ZnSO4 in F-43m
functional: PBEsol
remark: doubtful
hole conductivity effective mass (directional harmonic mean): 6.047 m_0

ZnNiTi2 in #123
functional: MACE-MPA-0 (machine-learned potential)
lowest zone-centre optic mode frequency (negative when imaginary): 72.13 cm⁻¹

TaGeSi in #43, uniaxial strain ∥ [100]: +0.5%
functional: PET-OMat-S (machine-learned potential)
atomic volume: 15.6 Å³/atom

SnNbPb2O6 in #99
functional: MACE-MPA-0 (machine-learned potential)
remark: doubtful: it relaxed to a cell whose proportions differ from the given one's by over 8%
atomic volume: 15.6 Å³/atom

ordered Ta0.5Nb0.5P in #156
functional: PBEsol
remark: doubtful
density of states within about 0.2 eV of the Fermi energy: 0.416 states/eV per atom

Ba2ZrTiO6 in Pmm2, +0.75% uniaxial strain along [001]
functional: HSE06
calculated smallest direct gap: 4.302 eV

AlAgMn2 in #123, collinear AFM, moments changing sign from one (001) plane to the next
functional: r2SCAN
density of states within about 0.4 eV of the Fermi energy: 0.521 states/eV per atom
largest local magnetic moment (spin contribution): 3.289 μB

ordered PbZr0.5Ti0.5O3 in #25, +1.2% equibiaxial strain in (010)
functional: PBE
E_strain: 1.558 meV/atom
⟨σ∥⟩ (tension positive): 1.559 GPa